Relaxed structures from a DFT study of MoCl4 adsorbed on Si-terminated tetragonal MoSi2(112) precovered with 4.0 N(CH3)2 per nm²

They can include metastable forms and reference structures, such as a clean host or a free molecule. Learned potentials proposed many of the starting structures, and made any amorphous part.

A slab (C10Cl4H30Mo25N5Si60), relaxed in rev-vdW-DF2 with the first 48 atoms held:
134
Lattice="12.8556 0 0 -3.222 9.6417 0 0 0 30" pbc="T T F"
Si 3.178 3.18 6
Si 9.606 3.18 6
Si -0.039 6.394 6
Si 6.389 6.394 6
Si 3.172 9.608 6
Si 9.6 9.608 6
Si 5.609 2.397 6.673
Si 12.036 2.397 6.673
Si 2.392 5.611 6.673
Si 8.82 5.611 6.673
Si -0.825 8.825 6.673
Si 5.603 8.825 6.673
Mo 1.581 1.583 7.321
Mo 8.009 1.583 7.321
Mo 4.793 4.797 7.321
Mo 11.22 4.797 7.321
Mo 1.576 8.011 7.321
Mo 8.004 8.011 7.321
Si 3.982 0.769 7.968
Si 10.41 0.769 7.968
Si 0.765 3.983 7.968
Si 7.193 3.983 7.968
Si 3.977 7.197 7.968
Si 10.404 7.197 7.968
Si 3.196 3.199 8.641
Si 9.624 3.199 8.641
Si -0.02 6.413 8.641
Si 6.407 6.413 8.641
Si 3.191 9.627 8.641
Si 9.619 9.627 8.641
Mo 5.597 2.385 9.289
Mo 12.024 2.385 9.289
Mo 2.38 5.599 9.289
Mo 8.808 5.599 9.289
Mo -0.836 8.813 9.289
Mo 5.591 8.813 9.289
Si 1.57 1.571 9.937
Si 7.997 1.571 9.937
Si 4.781 4.785 9.937
Si 11.209 4.785 9.937
Si 1.564 7.999 9.937
Si 7.992 7.999 9.937
Si 4 0.787 10.609
Si 10.428 0.787 10.609
Si 0.784 4.001 10.609
Si 7.212 4.001 10.609
Si 3.995 7.215 10.609
Si 10.423 7.215 10.609
Mo 9.618 3.187 11.242
Mo 3.175 9.626 11.243
Mo 9.612 9.621 11.229
Mo 3.167 3.204 11.297
Mo -0.004 6.388 11.296
Mo 6.408 6.409 11.263
Si 11.996 2.369 11.839
Si 5.611 2.414 11.875
Si 2.422 5.611 11.938
Si 8.828 5.623 11.869
Si -0.805 8.819 11.876
Si 5.611 8.849 11.956
Si 1.587 1.558 12.699
Si 8.004 1.581 12.749
Si 11.204 4.798 12.684
Si 1.562 8.027 12.743
Si 8.014 8.02 12.692
Si 4.788 4.83 12.78
Mo 7.204 4.017 13.12
Mo -2.389 7.224 13.139
Mo 4.036 7.292 13.134
Mo 4.005 0.81 13.159
Mo 10.457 0.806 13.202
Mo 0.753 3.966 13.154
Si 6.415 0.024 13.818
Si 9.593 3.216 13.776
Si 6.474 6.401 13.822
Si 9.612 9.565 13.761
Si 3.138 3.209 13.938
Si -0.051 6.321 13.939
Si -0.651 2.33 14.36
Si 5.71 2.39 14.507
Si 8.873 5.652 14.52
Si -0.839 8.974 14.528
Si 2.395 6.592 14.839
Si 5.238 8.212 15.111
N 6.424 9.628 15.337
Mo 1.403 4.499 15.52
H 8.156 1.502 15.613
H 8.019 8.254 15.666
H 4.791 5.564 15.985
C 9.084 1.152 16.082
H 9.826 1.959 16.093
H 6.869 4.329 16.129
H 10.818 4.539 16.105
N 5.965 2.445 16.221
H 10.302 7.438 16.226
N -1.198 9.044 16.217
C 7.568 9.126 16.154
H 11.541 0.271 16.258
N 8.968 5.543 16.265
Cl 2.042 8.024 16.404
H 3.175 1.115 16.545
Cl -0.328 2.371 16.505
H 5.115 0.61 16.739
N 5.089 7.549 16.714
C 6.689 3.521 16.843
C 10.048 4.773 16.849
H 7.208 6.551 16.845
C 4.683 6.162 16.901
C -2.082 8.143 16.92
C 2.621 0.365 17.113
H 8.881 0.908 17.132
C 5.626 1.444 17.206
H 7.667 3.17 17.229
Cl 2.85 3.57 17.152
H 7.241 8.842 17.165
H 9.678 3.823 17.286
Cl 0.28 5.567 17.298
H 3.643 6.098 17.251
C 8.125 6.139 17.279
H -2.86 8.728 17.447
H 1.832 0.888 17.68
H 6.543 1.06 17.694
H 6.115 3.902 17.704
H 10.544 5.338 17.653
H 5.308 5.71 17.687
H -1.52 7.566 17.675
H 8.653 6.951 17.815
H 0.072 9.511 17.837
H 4.982 1.879 17.991
H 7.851 5.388 18.041
C 5.007 8.182 18.027
H 5.159 9.259 18.003
H 4.009 7.996 18.462
H 5.758 7.738 18.709

A slab (C10Cl4H30Mo25N5Si60), relaxed in rev-vdW-DF2 with the first 48 atoms held:
134
Lattice="12.8556 0 0 -3.222 9.6417 0 0 0 30" pbc="T T F"
Si 3.178 3.18 6
Si 9.606 3.18 6
Si -0.039 6.394 6
Si 6.389 6.394 6
Si 3.172 9.608 6
Si 9.6 9.608 6
Si 5.609 2.397 6.673
Si 12.036 2.397 6.673
Si 2.392 5.611 6.673
Si 8.82 5.611 6.673
Si -0.825 8.825 6.673
Si 5.603 8.825 6.673
Mo 1.581 1.583 7.321
Mo 8.009 1.583 7.321
Mo 4.793 4.797 7.321
Mo 11.22 4.797 7.321
Mo 1.576 8.011 7.321
Mo 8.004 8.011 7.321
Si 3.982 0.769 7.968
Si 10.41 0.769 7.968
Si 0.765 3.983 7.968
Si 7.193 3.983 7.968
Si 3.977 7.197 7.968
Si 10.404 7.197 7.968
Si 3.196 3.199 8.641
Si 9.624 3.199 8.641
Si -0.02 6.413 8.641
Si 6.407 6.413 8.641
Si 3.191 9.627 8.641
Si 9.619 9.627 8.641
Mo 5.597 2.385 9.289
Mo 12.024 2.385 9.289
Mo 2.38 5.599 9.289
Mo 8.808 5.599 9.289
Mo -0.836 8.813 9.289
Mo 5.591 8.813 9.289
Si 1.57 1.571 9.937
Si 7.997 1.571 9.937
Si 4.781 4.785 9.937
Si 11.209 4.785 9.937
Si 1.564 7.999 9.937
Si 7.992 7.999 9.937
Si 4 0.787 10.609
Si 10.428 0.787 10.609
Si 0.784 4.001 10.609
Si 7.212 4.001 10.609
Si 3.995 7.215 10.609
Si 10.423 7.215 10.609
Mo 3.17 3.188 11.213
Mo 9.63 3.183 11.239
Mo 9.609 9.623 11.242
Mo -0.01 6.39 11.328
Mo 6.396 6.414 11.253
Mo 3.182 9.616 11.258
Si 5.533 2.474 11.794
Si 12.016 2.393 11.854
Si 2.437 5.578 11.89
Si 8.825 5.622 11.89
Si -0.824 8.797 11.89
Si 5.586 8.826 11.999
Si 8.128 1.563 12.625
Si 11.215 4.796 12.647
Si 1.613 1.573 12.66
Si 8.004 8.021 12.663
Si 1.599 8.053 12.658
Si 4.739 4.734 12.912
Mo 3.976 0.788 13.137
Mo 7.231 4.004 13.103
Mo 10.494 0.808 13.224
Mo 0.823 3.984 13.181
Mo 10.429 7.216 13.173
Mo 3.991 7.251 13.2
Si 9.654 3.212 13.791
Si 6.501 6.338 13.779
Si 9.644 9.539 13.762
Si 6.092 1.97 14.02
Si 3.244 3.079 13.969
Si -0.17 6.345 14.006
Si -0.456 2.203 14.387
Si 2.408 5.861 14.441
Si 2.982 9.304 14.422
Si -0.819 8.992 14.543
Si 8.868 5.537 14.662
Si 5.388 8.022 15.138
N 6.541 9.475 15.333
H 8.326 1.365 15.614
H 8.141 8.104 15.619
Mo 0.772 4.515 15.679
H 7.638 3.316 15.921
H 5.24 5.325 15.891
C 9.212 0.967 16.118
C 7.696 8.97 16.123
H 11.669 0.117 16.23
H 9.973 1.754 16.191
N 2.876 9.341 16.2
Cl 2.997 3.425 16.283
Cl -1.456 4.937 16.281
N 8.386 5.239 16.343
H -2.44 7.525 16.263
N -1.005 9.026 16.263
H 5.487 1.749 16.409
H 3.591 0.919 16.585
Cl -0.038 2.166 16.606
H 2.879 7.268 16.551
H 1.264 7.984 16.598
N 5.305 7.29 16.716
C 7.994 3.908 16.772
C 5.085 5.854 16.842
C 2.321 8.162 16.857
C 6.006 0.939 16.965
C -1.915 8.165 16.978
H 8.956 0.665 17.144
H 7.38 8.675 17.134
C 2.892 0.303 17.152
H 6.992 1.334 17.249
H 4.066 5.64 17.206
H 8.841 3.387 17.264
H 8.847 7.08 17.285
H 7.169 3.965 17.506
C 8.661 6.038 17.529
H 2.165 0.97 17.645
H 5.792 5.434 17.577
H -2.644 8.772 17.551
H -1.373 7.512 17.686
H 5.434 0.781 17.889
Cl 1.251 5.48 17.874
H 2.403 8.246 17.948
H 0.208 9.39 17.94
C 5.219 7.905 18.035
H 4.927 8.957 17.986
H 9.528 5.646 18.095
H 7.785 6.003 18.202
H 4.452 7.382 18.631
H 6.173 7.824 18.592

A slab (C10Cl4H30Mo25N5Si60), relaxed in rev-vdW-DF2 with the first 48 atoms held:
134
Lattice="12.8556 0 0 -3.222 9.6417 0 0 0 30" pbc="T T F"
Si 3.178 3.18 6
Si 9.606 3.18 6
Si -0.039 6.394 6
Si 6.389 6.394 6
Si 3.172 9.608 6
Si 9.6 9.608 6
Si 5.609 2.397 6.673
Si 12.036 2.397 6.673
Si 2.392 5.611 6.673
Si 8.82 5.611 6.673
Si -0.825 8.825 6.673
Si 5.603 8.825 6.673
Mo 1.581 1.583 7.321
Mo 8.009 1.583 7.321
Mo 4.793 4.797 7.321
Mo 11.22 4.797 7.321
Mo 1.576 8.011 7.321
Mo 8.004 8.011 7.321
Si 3.982 0.769 7.968
Si 10.41 0.769 7.968
Si 0.765 3.983 7.968
Si 7.193 3.983 7.968
Si 3.977 7.197 7.968
Si 10.404 7.197 7.968
Si 3.196 3.199 8.641
Si 9.624 3.199 8.641
Si -0.02 6.413 8.641
Si 6.407 6.413 8.641
Si 3.191 9.627 8.641
Si 9.619 9.627 8.641
Mo 5.597 2.385 9.289
Mo 12.024 2.385 9.289
Mo 2.38 5.599 9.289
Mo 8.808 5.599 9.289
Mo -0.836 8.813 9.289
Mo 5.591 8.813 9.289
Si 1.57 1.571 9.937
Si 7.997 1.571 9.937
Si 4.781 4.785 9.937
Si 11.209 4.785 9.937
Si 1.564 7.999 9.937
Si 7.992 7.999 9.937
Si 4 0.787 10.609
Si 10.428 0.787 10.609
Si 0.784 4.001 10.609
Si 7.212 4.001 10.609
Si 3.995 7.215 10.609
Si 10.423 7.215 10.609
Mo 9.613 9.614 11.226
Mo 3.178 3.2 11.277
Mo 9.626 3.186 11.251
Mo -0.015 6.394 11.289
Mo 6.396 6.418 11.269
Mo 3.178 9.622 11.27
Si 5.633 2.414 11.867
Si 12.005 2.38 11.857
Si 2.412 5.589 11.915
Si 8.817 5.63 11.897
Si -0.816 8.813 11.862
Si 5.611 8.85 11.968
Si 1.595 1.548 12.683
Si 11.207 4.791 12.651
Si 1.563 8.04 12.739
Si 8.007 8.016 12.668
Si 8.028 1.596 12.787
Si 4.793 4.813 12.793
Mo 4.004 0.806 13.135
Mo 0.767 3.956 13.145
Mo 7.217 4.028 13.117
Mo 3.999 7.275 13.146
Mo 10.486 0.806 13.204
Mo -2.401 7.223 13.165
Si 9.636 9.546 13.742
Si 9.646 3.199 13.801
Si 6.416 0.072 13.853
Si 3.121 3.175 13.898
Si -0.094 6.335 13.891
Si 6.489 6.377 13.854
Si -0.52 2.237 14.405
Si 5.539 2.56 14.467
Si -0.783 8.954 14.473
Si 9.064 5.5 14.65
Si 2.467 6.294 14.686
Si 5.26 8.167 15.082
N 6.566 9.509 15.232
H 8.08 8.029 15.491
Mo 1.052 4.605 15.576
H 8.315 1.321 15.727
H 4.754 4.928 15.918
C 7.673 8.898 16.019
C 9.261 0.933 16.126
H 10 1.735 16.195
N 5.556 2.972 16.162
H 8.22 3.223 16.174
N -0.896 9.111 16.18
H 8.466 9.632 16.19
H 3.641 1.087 16.273
H 6.486 4.881 16.357
N 8.741 5.25 16.377
H -2.264 7.572 16.358
Cl -0.159 2.002 16.532
C 5.513 4.387 16.508
Cl -0.993 5.051 16.608
Cl 1.644 6.877 16.733
H 3.13 9.123 16.681
N 4.832 7.907 16.767
C 3.121 0.396 16.947
C 8.663 3.899 16.911
H 5.645 1.071 17.016
C -1.751 8.294 16.999
H 7.305 8.595 17.008
H 9.1 0.543 17.143
H 9.661 3.532 17.218
H 8.878 7.203 17.197
C 5.694 2.114 17.318
Cl 2.482 3.775 17.259
H 6.389 6.592 17.303
C 3.838 8.732 17.422
C 8.937 6.16 17.498
H -2.491 8.921 17.535
H 2.477 0.996 17.612
H 5.223 4.477 17.563
H 0.635 9.494 17.571
H -1.165 7.729 17.745
H 6.653 2.277 17.842
H 8.016 3.895 17.805
C 5.596 7.182 17.765
H 4.878 2.307 18.039
H 9.908 5.988 17.997
H 4.285 9.585 17.971
H 3.271 8.136 18.154
H 8.152 5.978 18.252
H 4.928 6.507 18.332
H 6.062 7.87 18.503

A slab (C10Cl4H30Mo25N5Si60), relaxed in rev-vdW-DF2 with the first 48 atoms held:
134
Lattice="12.8556 0 0 -3.222 9.6417 0 0 0 30" pbc="T T F"
Si 3.178 3.18 6
Si 9.606 3.18 6
Si -0.039 6.394 6
Si 6.389 6.394 6
Si 3.172 9.608 6
Si 9.6 9.608 6
Si 5.609 2.397 6.673
Si 12.036 2.397 6.673
Si 2.392 5.611 6.673
Si 8.82 5.611 6.673
Si -0.825 8.825 6.673
Si 5.603 8.825 6.673
Mo 1.581 1.583 7.321
Mo 8.009 1.583 7.321
Mo 4.793 4.797 7.321
Mo 11.22 4.797 7.321
Mo 1.576 8.011 7.321
Mo 8.004 8.011 7.321
Si 3.982 0.769 7.968
Si 10.41 0.769 7.968
Si 0.765 3.983 7.968
Si 7.193 3.983 7.968
Si 3.977 7.197 7.968
Si 10.404 7.197 7.968
Si 3.196 3.199 8.641
Si 9.624 3.199 8.641
Si -0.02 6.413 8.641
Si 6.407 6.413 8.641
Si 3.191 9.627 8.641
Si 9.619 9.627 8.641
Mo 5.597 2.385 9.289
Mo 12.024 2.385 9.289
Mo 2.38 5.599 9.289
Mo 8.808 5.599 9.289
Mo -0.836 8.813 9.289
Mo 5.591 8.813 9.289
Si 1.57 1.571 9.937
Si 7.997 1.571 9.937
Si 4.781 4.785 9.937
Si 11.209 4.785 9.937
Si 1.564 7.999 9.937
Si 7.992 7.999 9.937
Si 4 0.787 10.609
Si 10.428 0.787 10.609
Si 0.784 4.001 10.609
Si 7.212 4.001 10.609
Si 3.995 7.215 10.609
Si 10.423 7.215 10.609
Mo 9.623 3.185 11.249
Mo 3.178 9.624 11.249
Mo 9.611 9.614 11.226
Mo 3.174 3.204 11.284
Mo -0.011 6.39 11.284
Mo 6.404 6.413 11.277
Si 11.999 2.373 11.841
Si 5.618 2.432 11.863
Si 2.424 5.603 11.939
Si 8.824 5.627 11.904
Si -0.812 8.814 11.864
Si 5.607 8.836 11.978
Si 1.595 1.558 12.692
Si 11.217 4.796 12.666
Si 1.559 8.032 12.739
Si 8.016 8.013 12.663
Si 8.022 1.583 12.754
Si 4.784 4.821 12.825
Mo 4.004 0.813 13.113
Mo 0.761 3.959 13.146
Mo 7.223 4.013 13.124
Mo 10.474 0.795 13.205
Mo -2.386 7.231 13.174
Mo 4.003 7.295 13.166
Si 9.626 9.562 13.74
Si 6.413 0.021 13.814
Si 9.641 3.191 13.791
Si 3.142 3.192 13.929
Si 6.503 6.342 13.857
Si -0.052 6.354 13.905
Si -0.611 2.293 14.371
Si 5.725 2.347 14.441
Si -0.808 9.032 14.487
Si 9.136 5.484 14.66
Si 2.409 6.567 14.875
Si 5.323 8.038 15.148
N 6.552 9.458 15.242
Mo 1.15 4.613 15.504
H 8.287 1.285 15.629
H 8.14 8.07 15.561
H 5.287 4.589 16.003
C 9.187 0.872 16.102
C 7.688 8.939 16.054
H 11.663 0.079 16.191
H 9.938 1.654 16.239
N 5.739 2.542 16.162
H 8.505 3.154 16.204
N -1.041 9.336 16.168
H 3.501 1.328 16.276
N 8.93 5.194 16.395
H -2.364 7.759 16.363
Cl -0.239 2.202 16.506
Cl 1.807 7.782 16.54
H 5.835 0.537 16.723
C 5.691 3.869 16.729
Cl -0.714 5.369 16.677
H 6.654 6.167 16.753
N 5.132 7.631 16.848
C 2.899 0.689 16.934
C 9.017 3.831 16.894
H 10.068 3.518 17.034
H 6.686 4.205 17.044
C -1.859 8.492 16.999
H 8.937 0.478 17.097
H 7.334 8.654 17.056
C 5.952 1.532 17.167
H 8.888 7.138 17.244
Cl 2.5 4.136 17.383
H 2.19 1.332 17.48
C 9.101 6.107 17.518
C 6 6.657 17.479
H 6.954 1.626 17.626
H 5.023 3.867 17.602
H -2.606 9.095 17.551
H 3.797 9.117 17.56
H 3.556 0.197 17.672
H -1.244 7.941 17.734
H 8.516 3.752 17.875
H 10.115 6.046 17.945
C 4.449 8.332 17.924
H 5.212 1.634 17.981
H 5.4 5.904 18.018
H 6.64 7.153 18.236
H 8.396 5.821 18.317
H 3.835 7.62 18.504
H 5.188 8.778 18.624

A slab (C10Cl4H30Mo25N5Si60, net moment 1.9 μB), relaxed in rev-vdW-DF2 with the first 48 atoms held:
134
Lattice="12.8556 0 0 -3.222 9.6417 0 0 0 30" pbc="T T F"
Si 3.178 3.18 6
Si 9.606 3.18 6
Si -0.039 6.394 6
Si 6.389 6.394 6
Si 3.172 9.608 6
Si 9.6 9.608 6
Si 5.609 2.397 6.673
Si 12.036 2.397 6.673
Si 2.392 5.611 6.673
Si 8.82 5.611 6.673
Si -0.825 8.825 6.673
Si 5.603 8.825 6.673
Mo 1.581 1.583 7.321
Mo 8.009 1.583 7.321
Mo 4.793 4.797 7.321
Mo 11.22 4.797 7.321
Mo 1.576 8.011 7.321
Mo 8.004 8.011 7.321
Si 3.982 0.769 7.968
Si 10.41 0.769 7.968
Si 0.765 3.983 7.968
Si 7.193 3.983 7.968
Si 3.977 7.197 7.968
Si 10.404 7.197 7.968
Si 3.196 3.199 8.641
Si 9.624 3.199 8.641
Si -0.02 6.413 8.641
Si 6.407 6.413 8.641
Si 3.191 9.627 8.641
Si 9.619 9.627 8.641
Mo 5.597 2.385 9.289
Mo 12.024 2.385 9.289
Mo 2.38 5.599 9.289
Mo 8.808 5.599 9.289
Mo -0.836 8.813 9.289
Mo 5.591 8.813 9.289
Si 1.57 1.571 9.937
Si 7.997 1.571 9.937
Si 4.781 4.785 9.937
Si 11.209 4.785 9.937
Si 1.564 7.999 9.937
Si 7.992 7.999 9.937
Si 4 0.787 10.609
Si 10.428 0.787 10.609
Si 0.784 4.001 10.609
Si 7.212 4.001 10.609
Si 3.995 7.215 10.609
Si 10.423 7.215 10.609
Mo 9.623 3.193 11.248
Mo 6.401 6.412 11.24
Mo 3.191 9.623 11.248
Mo 3.198 3.199 11.251
Mo -0.02 6.414 11.256
Mo 9.614 9.63 11.264
Si 5.617 8.831 11.842
Si 5.622 2.391 11.868
Si 12.035 2.411 11.87
Si 2.39 5.619 11.861
Si 8.833 5.618 11.865
Si -0.822 8.832 11.875
Si 4.786 4.794 12.729
Si 1.587 1.577 12.759
Si 7.986 1.588 12.753
Si 11.205 4.781 12.803
Si 1.573 8.003 12.752
Si 8.001 8.005 12.759
Mo 4.013 0.793 13.13
Mo 0.807 4.017 13.143
Mo 7.223 4.026 13.126
Mo 4.005 7.22 13.145
Mo 10.42 7.218 13.134
Mo 10.44 0.806 13.157
Si 3.177 3.15 13.83
Si 9.572 3.17 13.838
Si -0.05 6.376 13.834
Si 6.364 6.381 13.818
Si 3.123 9.606 13.85
Si 9.628 9.595 13.847
Si 5.599 8.903 14.292
Si -0.689 2.417 14.485
Si 5.59 2.584 14.467
Si 2.511 5.591 14.484
Si 8.792 5.746 14.495
Si -0.67 8.765 14.504
N 5.719 2.379 16.197
H 7.832 2.465 16.16
N 11.942 2.485 16.22
N 2.624 5.527 16.214
N 8.643 5.879 16.217
H -0.779 4.596 16.252
H 3.873 7.215 16.301
H 10.279 7.192 16.35
N -0.671 8.798 16.256
H 1.423 0.943 16.371
H 1.465 3.778 16.448
H 6.904 4.691 16.394
H 11.52 0.43 16.467
H 3.667 2.058 16.525
H 0.613 7.136 16.465
H 7.156 0.909 16.726
C 7.016 2.012 16.745
C -1.246 3.775 16.816
H 10.512 3.94 16.81
C 11.279 1.4 16.924
H 10.176 1.518 16.901
C 1.782 0.126 17.016
H 4.709 0.677 16.966
C 4.636 1.783 16.959
C 7.603 5.26 17.022
C 3.479 6.431 16.961
C 9.52 6.731 16.998
C 2.02 4.508 17.053
C 0.042 7.844 17.085
H 4.337 5.888 17.405
H 8.941 7.533 17.495
H -2.322 9.3 17.494
H 2.8 3.973 17.627
H 7.032 6.033 17.569
H -0.649 7.266 17.73
H 2.395 0.57 17.822
H 7.101 2.35 17.792
H 8.042 4.575 17.772
H 1.325 4.962 17.785
H 10.031 6.151 17.792
H 2.92 6.915 17.784
H 0.761 8.36 17.752
Cl 5.948 8.596 17.753
H -0.899 3.818 17.864
H 11.595 1.382 17.982
H 4.67 2.136 18.007
Cl 2.965 9.198 19.811
Mo 5.22 9.307 19.774
Cl 9.109 1.801 20.062
Cl 6.102 7.959 21.343

A slab (C10Cl4H30Mo25N5Si60, net moment 1.8 μB), relaxed in rev-vdW-DF2 with the first 48 atoms held:
134
Lattice="12.8556 0 0 -3.222 9.6417 0 0 0 27.5" pbc="T T F"
Si 3.178 3.18 6
Si 9.606 3.18 6
Si -0.039 6.394 6
Si 6.389 6.394 6
Si 3.172 9.608 6
Si 9.6 9.608 6
Si 5.609 2.397 6.673
Si 12.036 2.397 6.673
Si 2.392 5.611 6.673
Si 8.82 5.611 6.673
Si -0.825 8.825 6.673
Si 5.603 8.825 6.673
Mo 1.581 1.583 7.321
Mo 8.009 1.583 7.321
Mo 4.793 4.797 7.321
Mo 11.22 4.797 7.321
Mo 1.576 8.011 7.321
Mo 8.004 8.011 7.321
Si 3.982 0.769 7.968
Si 10.41 0.769 7.968
Si 0.765 3.983 7.968
Si 7.193 3.983 7.968
Si 3.977 7.197 7.968
Si 10.404 7.197 7.968
Si 3.196 3.199 8.641
Si 9.624 3.199 8.641
Si -0.02 6.413 8.641
Si 6.407 6.413 8.641
Si 3.191 9.627 8.641
Si 9.619 9.627 8.641
Mo 5.597 2.385 9.289
Mo 12.024 2.385 9.289
Mo 2.38 5.599 9.289
Mo 8.808 5.599 9.289
Mo -0.836 8.813 9.289
Mo 5.591 8.813 9.289
Si 1.57 1.571 9.937
Si 7.997 1.571 9.937
Si 4.781 4.785 9.937
Si 11.209 4.785 9.937
Si 1.564 7.999 9.937
Si 7.992 7.999 9.937
Si 4 0.787 10.609
Si 10.428 0.787 10.609
Si 0.784 4.001 10.609
Si 7.212 4.001 10.609
Si 3.995 7.215 10.609
Si 10.423 7.215 10.609
Mo 3.199 3.198 11.242
Mo 9.619 3.197 11.249
Mo 3.187 9.624 11.244
Mo -0.02 6.406 11.256
Mo 6.414 6.426 11.278
Mo 9.624 9.626 11.256
Si 5.633 2.379 11.855
Si 12.03 2.414 11.88
Si 2.386 5.626 11.875
Si 8.822 5.63 11.88
Si -0.823 8.822 11.877
Si 5.614 8.821 11.941
Si 4.755 4.765 12.65
Si 1.586 1.562 12.714
Si 1.571 7.988 12.743
Si 8.027 8.049 12.681
Si 7.972 1.582 12.762
Si 11.213 4.774 12.795
Mo 4.014 0.787 13.125
Mo 10.429 0.818 13.132
Mo 0.813 4.006 13.145
Mo 7.22 4.031 13.135
Mo 3.995 7.217 13.141
Mo 10.436 7.209 13.131
Si 3.141 3.122 13.816
Si 9.596 3.131 13.832
Si -0.022 6.345 13.84
Si 9.605 9.544 13.841
Si 3.091 9.586 13.844
Si 6.217 6.268 13.863
Si 5.533 2.605 14.401
Si -0.562 2.275 14.462
Si 8.996 5.542 14.494
Si 2.582 5.579 14.523
Si -0.57 8.695 14.505
Si 5.437 9.243 14.625
Cl 6.888 7.734 16.038
N 5.658 2.331 16.12
H 7.711 2.726 16.109
N 12.046 2.245 16.212
N 2.794 5.226 16.211
N 8.972 5.645 16.222
H -2.222 6.936 16.243
H 1.134 3.946 16.327
H -0.994 4.345 16.305
H 4.641 6.232 16.346
N -0.503 8.726 16.254
H 1.498 0.796 16.445
H 0.999 7.244 16.417
H 12.082 0.151 16.452
H 3.624 1.981 16.479
H 10.484 0.927 16.642
H 7.282 1.065 16.601
H 7.133 4.674 16.56
C 6.955 2.162 16.668
H 4.692 0.631 16.934
C 11.608 1.052 16.858
C 4.599 1.729 16.913
H 10.419 3.449 16.851
C 11.525 3.451 16.851
H 4.654 4.549 16.948
C 4.058 5.48 16.891
C 9.919 6.479 16.94
C 1.884 4.402 16.985
C 0.275 7.785 17.043
C 7.992 5.058 17.124
C -1.309 9.624 17.058
Mo 5.69 9.43 17.354
H 2.431 3.59 17.497
H 9.385 7.278 17.488
H -2.147 9.092 17.546
H -0.368 7.045 17.56
H 6.988 2.41 17.736
H 8.442 4.244 17.72
H 10.472 5.88 17.689
H 1.369 4.998 17.762
H 7.624 5.826 17.825
H 0.851 8.32 17.818
H 2.519 0.435 17.863
H 4.645 2.11 17.948
H -0.988 3.511 17.899
H 3.888 5.855 17.912
Cl 3.662 8.515 17.912
H 11.733 1.097 17.95
Cl 8.952 1.565 18.868
Cl 6.992 8.291 18.952

A slab (C10H30Mo24N5Si60), relaxed in rev-vdW-DF2 with the first 48 atoms held:
129
Lattice="12.8556 0 0 -3.222 9.6417 0 0 0 30" pbc="T T F"
Si 3.178 3.18 6
Si 9.606 3.18 6
Si -0.039 6.394 6
Si 6.389 6.394 6
Si 3.172 9.608 6
Si 9.6 9.608 6
Si 5.609 2.397 6.673
Si 12.036 2.397 6.673
Si 2.392 5.611 6.673
Si 8.82 5.611 6.673
Si -0.825 8.825 6.673
Si 5.603 8.825 6.673
Mo 1.581 1.583 7.321
Mo 8.009 1.583 7.321
Mo 4.793 4.797 7.321
Mo 11.22 4.797 7.321
Mo 1.576 8.011 7.321
Mo 8.004 8.011 7.321
Si 3.982 0.769 7.968
Si 10.41 0.769 7.968
Si 0.765 3.983 7.968
Si 7.193 3.983 7.968
Si 3.977 7.197 7.968
Si 10.404 7.197 7.968
Si 3.196 3.199 8.641
Si 9.624 3.199 8.641
Si -0.02 6.413 8.641
Si 6.407 6.413 8.641
Si 3.191 9.627 8.641
Si 9.619 9.627 8.641
Mo 5.597 2.385 9.289
Mo 12.024 2.385 9.289
Mo 2.38 5.599 9.289
Mo 8.808 5.599 9.289
Mo -0.836 8.813 9.289
Mo 5.591 8.813 9.289
Si 1.57 1.571 9.937
Si 7.997 1.571 9.937
Si 4.781 4.785 9.937
Si 11.209 4.785 9.937
Si 1.564 7.999 9.937
Si 7.992 7.999 9.937
Si 4 0.787 10.609
Si 10.428 0.787 10.609
Si 0.784 4.001 10.609
Si 7.212 4.001 10.609
Si 3.995 7.215 10.609
Si 10.423 7.215 10.609
Mo 9.63 3.176 11.244
Mo 3.185 3.199 11.264
Mo -0.022 6.402 11.266
Mo 6.394 6.414 11.274
Mo 3.193 9.619 11.257
Mo 9.606 9.626 11.252
Si 12.02 2.392 11.845
Si 2.376 5.617 11.822
Si 5.615 2.407 11.866
Si 8.827 5.625 11.858
Si -0.82 8.829 11.865
Si 5.613 8.814 11.955
Si 1.599 1.574 12.715
Si 8.032 1.569 12.711
Si 4.828 4.785 12.727
Si 11.216 4.782 12.742
Si 1.569 8.013 12.749
Si 8.015 8.023 12.706
Mo 4.009 0.793 13.119
Mo 7.237 4.015 13.127
Mo 10.432 7.205 13.122
Mo 10.464 0.8 13.238
Mo 0.796 4.02 13.179
Mo 3.983 7.232 13.166
Si 9.611 3.162 13.795
Si 6.505 6.343 13.849
Si -0.047 6.386 13.848
Si -3.161 9.54 13.804
Si 3.179 9.61 13.821
Si 3.225 3.094 13.861
Si 2.612 5.479 14.243
Si -0.624 2.317 14.289
Si 5.854 2.307 14.457
Si 9.062 5.507 14.492
Si -0.6 8.735 14.49
Si 5.375 8.085 15.05
N 6.51 9.545 15.346
H 8.174 1.349 15.64
H 8.194 8.275 15.732
C 9.027 0.921 16.178
H 1.669 1.131 16.152
N 5.746 2.407 16.206
H 5.47 4.493 16.157
N 9.062 5.481 16.237
N -0.627 8.878 16.241
C 7.666 9.123 16.189
H 11.582 0.331 16.293
H 2.847 7.897 16.309
H 9.737 1.726 16.42
H 7.903 3.728 16.427
H 10.318 7.162 16.36
H 5.908 0.346 16.567
H 0.351 7.057 16.648
N 4.9 7.573 16.657
C 5.217 3.626 16.788
C 1.89 0.333 16.878
H 4.109 3.586 16.889
C 8.533 4.391 17.035
C 9.902 6.377 17.007
H 8.668 0.467 17.121
C 5.538 1.255 17.058
C 3.513 7.45 17.057
H 3.212 6.384 17.165
H 6.772 6.735 17.19
C -0.027 7.947 17.175
H 7.328 8.848 17.2
H 4.468 1.103 17.293
H -2.29 9.636 17.328
H 9.355 3.793 17.479
H 10.743 5.826 17.471
C 5.798 6.977 17.637
H 2.493 0.777 17.692
H 0.819 8.411 17.719
H 5.643 3.785 17.795
H 9.328 6.856 17.826
H 7.922 4.778 17.873
H -0.757 7.611 17.934
H 6.085 1.378 18.013
H 5.365 6.036 18.02
H 3.339 7.947 18.033
H 5.96 7.638 18.513
